tetragonal WPd₃ in No. 139, (100) surface, 3.8 Å film; PBEsol (remark: doubtful); density of electronic states g(E) within roughly 0.2 eV on either side of the Fermi level: 1.110 states/eV per atom
tetragonal WCo₂Ni in No. 139, (100) surface, 3.6 Å film; PBEsol; density of electronic states g(E) within roughly 0.2 eV on either side of the Fermi level: 1.799 states/eV per atom
orthorhombic ScTa₂Ru in No. 71, (010) surface, 6.7 Å film; HSE06; density of electronic states g(E) within roughly 0.2 eV on either side of the Fermi level: 0.801 states/eV per atom
orthorhombic MnNiGe in No. 62, (010) surface, 7.3 Å film; r²SCAN (remark: doubtful); density of electronic states g(E) within roughly 0.2 eV on either side of the Fermi level: 0.541 states/eV per atom
orthorhombic HfTi₃Ga₂ in No. 26, (010) surface, 8.3 Å film; MS-B86bl; density of electronic states g(E) within roughly 0.2 eV on either side of the Fermi level: 1.516 states/eV per atom
tetragonal AuAgIn in No. 107, (110) surface, 12.6 Å film; HSE06; density of electronic states g(E) within roughly 0.2 eV on either side of the Fermi level: 0.286 states/eV per atom
HfCu2 in I4/mmm; vdW-DF-cx; density of electronic states g(E) within roughly 0.2 eV on either side of the Fermi level: 0.487 states/eV per atom; mean magnitude of the group velocity on the Fermi surface: 2.816 10⁵ m/s
NbVSi in Pnma, (001) surface, 3.9 Å film; r²SCAN; density of electronic states g(E) within roughly 0.2 eV on either side of the Fermi level: 0.799 states/eV per atom
CuAs2Se in P3m1, sheet, 2 layers; LDA; density of electronic states g(E) within roughly 0.2 eV on either side of the Fermi level: 0.453 states/eV per atom
tetragonal NiAg₂Zn₅ in No. 139, (100) surface, 10.0 Å film; GAM; density of electronic states g(E) within roughly 0.2 eV on either side of the Fermi level: 0.285 states/eV per atom
orthorhombic Sc₂Pt₄AlGe in No. 38; r²SCAN; density of electronic states g(E) within roughly 0.2 eV on either side of the Fermi level: 0.264 states/eV per atom
Ir2Ni, (001) film, about 12 Å thick ({110} on the underlying cubic axes); PBEsol; density of electronic states g(E) within roughly 0.2 eV on either side of the Fermi level: 1.498 states/eV per atom
Ta4MoC4 in I4/m; HSE06; density of electronic states g(E) within roughly 0.2 eV on either side of the Fermi level: 0.193 states/eV per atom
hexagonal TiRuP in No. 189, (101̄0) surface, 10.7 Å film; r²SCAN; density of electronic states g(E) within roughly 0.2 eV on either side of the Fermi level: 0.703 states/eV per atom
Ta4W, (100) film, about 7 Å thick ({210} on the underlying cubic axes), with V for the outermost Ta; HSE06; density of electronic states g(E) within roughly 0.2 eV on either side of the Fermi level: 0.783 states/eV per atom
SnMoSe4 in Cm; rVV10; density of electronic states g(E) within roughly 0.2 eV on either side of the Fermi level: 0.496 states/eV per atom
orthorhombic La₃Cu in No. 62, (100) surface, 3.5 Å film; HISS; density of electronic states g(E) within roughly 0.2 eV on either side of the Fermi level: 1.443 states/eV per atom
hexagonal MgPtSn in No. 189; LDA; density of electronic states g(E) within roughly 0.2 eV on either side of the Fermi level: 0.319 states/eV per atom
tetragonal Ta₆WMo in No. 139; PBEsol; density of electronic states g(E) within roughly 0.2 eV on either side of the Fermi level: 1.069 states/eV per atom; Voigt–Reuss–Hill shear modulus: 56.47 GPa; E_VRH: 156.4 GPa; elastic tensor component C11: 311.6 GPa; elastic tensor component C12: 201.3 GPa; elastic tensor component C13: 173.6 GPa
rhombohedral La₂PtAl₆Si₄ in No. 166, (101̄1) surface, 3.6 Å film; mBEEF (remark: doubtful); density of electronic states g(E) within roughly 0.2 eV on either side of the Fermi level: 0.533 states/eV per atom
hexagonal Mg₃Y₃Ir₂Au in No. 189; r²SCAN; density of electronic states g(E) within roughly 0.2 eV on either side of the Fermi level: 0.595 states/eV per atom
tetragonal Ag₄CuZn₅ in No. 123, (110) surface, 8.4 Å film; HISS (remark: doubtful); density of electronic states g(E) within roughly 0.2 eV on either side of the Fermi level: 0.181 states/eV per atom
tetragonal YGe in No. 141; r²SCAN+rVV10; density of electronic states g(E) within roughly 0.2 eV on either side of the Fermi level: 0.659 states/eV per atom
hexagonal Ti₃Ni₃Ge₂Si in No. 189, (101̄0) surface, 16.0 Å film; r²SCAN; density of electronic states g(E) within roughly 0.2 eV on either side of the Fermi level: 0.748 states/eV per atom
hexagonal FeCoPt in No. 187, (112̄0) surface, 6.1 Å film; PBEsol; density of electronic states g(E) within roughly 0.2 eV on either side of the Fermi level: 0.838 states/eV per atom; spin polarization near E_F: -60.26 %; largest atomic spin magnetic moment: 2.889 Bohr magnetons
monoclinic Fe₂Ir₅Ni₂ in No. 12; PBEsol (remark: not the ground state); density of electronic states g(E) within roughly 0.2 eV on either side of the Fermi level: 1.269 states/eV per atom; spin polarization near E_F: 9.26 %; Voigt–Reuss–Hill shear modulus: 149.2 GPa; E_VRH: 380.6 GPa; largest atomic spin magnetic moment: 2.459 Bohr magnetons; Poisson's ratio (Hill): 0.276
tetragonal YTi₂Ga₂ in No. 139; HISS; density of electronic states g(E) within roughly 0.2 eV on either side of the Fermi level: 0.426 states/eV per atom; spin polarization near E_F: -13.03 %; largest atomic spin magnetic moment: 1.319 Bohr magnetons
trigonal Hf₆CN₂ in No. 162, (112̄0) surface, 11.1 Å film; HSE06; density of electronic states g(E) within roughly 0.2 eV on either side of the Fermi level: 0.564 states/eV per atom
tetragonal CoPtNi₃Al₃ in No. 99, (110) surface, 8.0 Å film; PBEsol; density of electronic states g(E) within roughly 0.2 eV on either side of the Fermi level: 0.708 states/eV per atom
tetragonal Co₄Ni in No. 87, (110) surface, 7.7 Å film; vdW-DF-C09; density of electronic states g(E) within roughly 0.2 eV on either side of the Fermi level: 1.177 states/eV per atom; spin polarization near E_F: -67.54 %; largest atomic spin magnetic moment: 1.925 Bohr magnetons
monoclinic K₂IrCl₂Br₄ in No. 12, (001) surface, 17.5 Å film; r²SCAN; density of electronic states g(E) within roughly 0.2 eV on either side of the Fermi level: 0.437 states/eV per atom; spin polarization near E_F: -89.14 %; largest atomic spin magnetic moment: 0.598 Bohr magnetons
hexagonal TaTe₂ (tantalum ditelluride) in No. 187, 2D form, 2 layers; rVV10; density of electronic states g(E) within roughly 0.2 eV on either side of the Fermi level: 0.949 states/eV per atom